Simulation summary

Crystal  Space group  System  Theory  Remark  Work function [eV]
Au2AgIn  I-4m2  (100) slab, thickness t = 8.2 Å  r2SCAN  -  4.45
SrZn  Pnma  (001) slab, thickness t = 9.3 Å  r2SCAN  -  2.65
LaScNi2Ga2  P-3m1  (11-20) slab, thickness t = 8.5 Å  SG4  -  3.56
AgInSn3  C2/m  (001) slab, thickness t = 17.4 Å  LDA  -  4.33
SrZn2GeSi  I4mm  (100) slab, thickness t = 8.7 Å  r2SCAN  doubtful  3.36
Au3Sb2  Ibam  (010) surface, 17.0 Å film  LDA  -  4.64
TiTa6Nb2  P-3m1  (11-20) slab, thickness t = 9.2 Å  HSE06  -  4.90
ScPt3Al2  P6_3/mmc  (10-10) slab, thickness t = 7.4 Å  HSE06  -  4.51